First-principles data

| Crystal | Symmetry | Case | Functional | N(E) within ~0.2 eV of E_F [states/eV per atom] |
|---|---|---|---|---|
| monoclinic Sr₃Cu₂Ga₇ | C2/m | (100) slab, thickness t = 9.1 Å | r2SCAN meta-GGA | 0.431 |